## GdWB₄ [Pbam]
PBE+U results
ΔE_f: -0.55 eV atom⁻¹

## GeSi₂C₂Sn [P3m1]
LAK results
remark: doubtful: it includes the strain energy of another functional's geometry
ΔE_f: 0.47 eV atom⁻¹

## SnGe₄Si₇ [Cm]
DFT (PBEsol) results
ΔE_f: 0.06 eV atom⁻¹

## W₂N [P3̄1m]
MACE-MPA-0 (machine-learned potential) results
ΔE_f: -0.14 eV atom⁻¹
experiment: W2N (face-centred cubic, Fm-3m): formation enthalpy = -17.2 kcal/mol

## WO₃ [P4̄2₁m]
DFT (PBE) results
ΔE_f: -2.17 eV atom⁻¹
experiment: WO3 (yellow, P21/c): formation enthalpy = -840 kJ/mol (298 K)

## Ta₂Zr₄CN₅ [P3m1]
PET-OMat-S (machine-learned potential) results
ΔE_f: -1.13 eV atom⁻¹

## wolframite NiWO₄, FM
DFT (PBE) results
ΔE_f: -1.68 eV atom⁻¹
experiment: NiWO4 (P2/c): formation enthalpy = -1.958 eV/atom (298 K)

## Hf₃P₂S₃ [P6̄2m]
r2SCAN meta-GGA results
remark: doubtful: it includes the strain energy of another functional's geometry
ΔE_f: -1.30 eV atom⁻¹

## Al₄P₂AsSb [P4̄2m]
r2SCAN meta-GGA results
remark: doubtful: it includes the strain energy of another functional's geometry
ΔE_f: -0.55 eV atom⁻¹

## CaSnTi₂O₆ [P4/mmm]
DFT (PBE) results
ΔE_f: -2.66 eV atom⁻¹

## Zr2HfNb2N5 [R3m]
PET-OMAD-S (machine-learned potential) results
ΔE_f: -1.65 eV atom⁻¹

## ZnLa₂P₂Te [P6̄m2]
optB88-vdW results
ΔE_f: -1.02 eV atom⁻¹

## WC-type TaN
DFT (PBEsol) results
ΔE_f: -1.36 eV atom⁻¹
experiment: TaN (hexagonal): formation enthalpy = -251 kJ/mol (298 K)

## Be₁₂Mn [I4/mmm]
DFT (PBE) results
remark: doubtful: it includes the strain energy of another functional's geometry
ΔE_f: -0.08 eV atom⁻¹

## Ge₂SiC₂ [R3m]
r2SCAN meta-GGA results
remark: doubtful: it includes the strain energy of another functional's geometry
ΔE_f: 0.81 eV atom⁻¹

## GeTiO₄ [P4̄m2]
DFT (PBEsol) results
ΔE_f: -2.30 eV atom⁻¹

## HfSn₂O₆ [P3̄m1]
r2SCAN meta-GGA results
remark: doubtful: it includes the strain energy of another functional's geometry
ΔE_f: -2.39 eV atom⁻¹

## ordered In₀.₅Ga₀.₅S [P6₃mc]
DFT-LDA results
ΔE_f: -0.64 eV atom⁻¹

## TiWTe₈ [P422]
WC results
ΔE_f: -0.17 eV atom⁻¹

## Al2SeS, sheet
PET-OMat-S+D3(BJ) (machine-learned potential) results
ΔE_f: -0.72 eV atom⁻¹

## CrTiZrN3 [P3m1]
DFT (PBE) results
ΔE_f: -1.27 eV atom⁻¹

## ordered Ga₀.₅Al₀.₅As [Ima2]
PET-MAD-S 1.6 (machine-learned potential) results
ΔE_f: -0.53 eV atom⁻¹

## Zn2LaSbO6 [R-3]
MACE-MPA-0 (machine-learned potential) results
ΔE_f: -2.13 eV atom⁻¹

## RuAuGe₂ [Pmn2₁]
PET-OMat-S (machine-learned potential) results
ΔE_f: -0.06 eV atom⁻¹